DFT results

Si4 Ta1 Zr1 (Cm); rMS-RPBEl (remark: doubtful: it includes the strain energy of another functional's geometry); formation energy -0.02 eV/atom
F6 Sr1 Te1 (C2/m); r²SCAN; formation energy -2.88 eV/atom
Ca2 O4 Pt1 (Cmmm); MACE-MPA-0 (machine-learned potential); formation energy -2.19 eV/atom
N1 Ti1 Zr2 (Immm); HSE06 (remark: doubtful: it includes the strain energy of another functional's geometry); formation energy -1.03 eV/atom
Ti2CrH2 (I4/mmm); RPA@r²SCAN; formation energy -0.20 eV/atom
MgZn3S3Te (P3m1); BEEF-vdW; formation energy -0.88 eV/atom
In3 N8 Sc5 (Pmmm); HSE06; formation energy -1.17 eV/atom
K3AlP2 (Ibam); PET-OMAD-S (machine-learned potential); formation energy -0.50 eV/atom
Mo1 Nb2 Ru9 (P3̄m1); SevenNet-0 (machine-learned potential); formation energy -0.11 eV/atom
Ag1 Au1 Ru4 Y6 (I4/mmm); vdW-DF3-opt1; formation energy -0.48 eV/atom
Ce1 Cl1 Te1 (P4/nmm); HSE06; formation energy -2.04 eV/atom
HfZrSi (Ima2); r²SCAN; formation energy -0.81 eV/atom
C1 O1 Sn4 (P2/m); MS0; formation energy 0.21 eV/atom
Cl1 Cs1 H1 Rb1 (R3m); MS-PBEl; formation energy -1.09 eV/atom
Cs2 Li1 Na1 Se1 Te1 (I2₁2₁2₁); r²SCAN+D3(BJ) (remark: doubtful: it includes the strain energy of another functional's geometry); formation energy -1.29 eV/atom
Ca2 O5 Zn3 (R3m); r²SCAN; formation energy -2.08 eV/atom
Br1 Ga1 I2 (C2/m); OFR2 (remark: doubtful: it includes the strain energy of another functional's geometry); formation energy -0.82 eV/atom
O3 Sr1 Zn2 (Immm); vdW-DF2; formation energy -2.34 eV/atom
Cd1 Ga1 In1 O6 Si1 (R3); MACE-MPA-0 (machine-learned potential); formation energy -1.97 eV/atom
YAuZn2Ge (I4mm); OFR2 (remark: doubtful: it includes the strain energy of another functional's geometry); formation energy -0.56 eV/atom
C1 Ca2 Ge2 Os2 (C2/m); LDA (remark: doubtful: it includes the strain energy of another functional's geometry); formation energy -0.43 eV/atom
Cs1 K1 S1 Se1 (P3m1); SCAN; formation energy -1.12 eV/atom
Au2 La1 P2 Sr1 (P3̄m1); r²SCAN; formation energy -1.10 eV/atom
Nb1 Si1 V1 (P4/nmm); PBEsol+SOC (remark: doubtful: it includes the strain energy of another functional's geometry); formation energy -0.67 eV/atom